Formula, Space group, System, Functional, Remark, Result
trigonal Sc2Zr3N4, P-3m1, "titanium on the scandium site, site fraction 1/8", r²SCAN, -, lattice constant a 3.220 Å; lattice constant c 13.04 Å; mean distance from the doped site to its 6 nearest neighbours 2.227 Å; change in volume per atom -0.895 %
ilmenite-type ZnGeO3, -, "cobalt on the zinc site, site fraction 1/8", r²SCAN, -, lattice constant a 4.966 Å; lattice constant c 13.85 Å; mean distance from the doped site to its 3 nearest neighbours 2.015 Å; change in volume per atom -0.040 %
ScInGaN3, P-3m1, "O substituting for N (next to 3 Ga and 3 In), 1 in 24", r²SCAN, -, lattice constant a 3.172 Å; lattice constant c 15.39 Å; mean distance from the doped site to its 6 nearest neighbours 2.298 Å; change in volume per atom 0.426 %
TaNbMoAl9, Cm, -, r²SCAN, -, lattice constant a 9.260 Å; lattice constant b 3.875 Å; lattice constant c 11.32 Å
monoclinic Si2CGe, C2, -, r²SCAN, -, lattice constant a 10.83 Å; lattice constant b 4.907 Å; lattice constant c 7.064 Å; density 3.919 g/cm³; mean distance to the nearest neighbour 2.033 Å; β of the conventional cell 107.5 °
alpha-Mg, -, "substitutional tin, site fraction 1/36", r²SCAN, "doubtful: the k-mesh, or the interpolation on it, may be too coarse", lattice constant a 3.179 Å; lattice constant c 5.124 Å
orthorhombic Ni5Si, Pmmn, -, r²SCAN, -, lattice constant a 3.485 Å; lattice constant b 7.345 Å; lattice constant c 4.895 Å; density 8.522 g/cm³; mean distance to the nearest neighbour 2.422 Å; shortest distance between two atoms 2.397 Å
ZrSeTe, P21/m, -, r²SCAN+D3(BJ), -, lattice constant a 6.590 Å; lattice constant b 3.891 Å; lattice constant c 6.734 Å; β of the conventional cell 91.76 °
rhombohedral In3Se4, R-3m, "manganese on the indium site (3-fold site), site fraction 1/12", r²SCAN+D3(BJ), -, lattice constant a 3.985 Å; lattice constant c 38.08 Å; mean distance from the doped site to its 3 nearest neighbours 2.561 Å; change in volume per atom -1.025 %
rhombohedral CaBi2RuO6, R3, "lead on the bismuth site (site 1 of 2), site fraction 1/6", r²SCAN, -, lattice constant a 5.823 Å; lattice constant c 14.31 Å; mean distance from the doped site to its 6 nearest neighbours 2.561 Å; change in volume per atom -0.149 %
In3Al2AsSb4, I-4m2, "S substituting for As, 1 in 5", r²SCAN, -, lattice constant a 4.467 Å; lattice constant c 31.38 Å; mean distance from the doped site to its 4 nearest neighbours 2.580 Å; change in volume per atom 0.155 %
tetragonal TiPt2Cu, P4/mmm, "lithium on the copper site, site fraction 1/8", r²SCAN, -, lattice constant a 3.236 Å; lattice constant c 5.523 Å; mean distance from the doped site to its 10 nearest neighbours 2.678 Å; change in volume per atom -0.119 %